DFT results

pre-reaction complex of the gas-phase ligand exchange Nb(CH₃)₂F₃ + Al(CH₃)₃ → Nb(CH₃)₃F₂ + Al(CH₃)₂F, spin-zero state / ωB97X-D3(BJ) / distance between the Al and F atoms that become bonded in the reaction: 1.89 Å / MBO of the Al–F bond that forms in the reaction: 0.42